Computed values

crystal  symmetry  case  method  remark  result
Pt3S2Se2Te2  Cm  (010) surface, 7.7 Å film  r²SCAN  doubtful: it includes the strain energy of another functional's geometry  γ_surf 0.91 J/m²
K2SrCr2O8  R-3m  neutral vacant K site, 26-atom cell  r2SCAN+rVV10  -  calculated largest gap near E_F 2.727 eV; calculated HOMO-LUMO gap 0.000 eV
inverse Heusler Mn2CoSi  F-43m  -  GGA-PBEsol  -  net spin moment 0.75 μ_B/atom
Cu3O2F2  P21/c  -  r²SCAN  doubtful: two programs disagree under PBEsol  net spin moment 0.43 μ_B/atom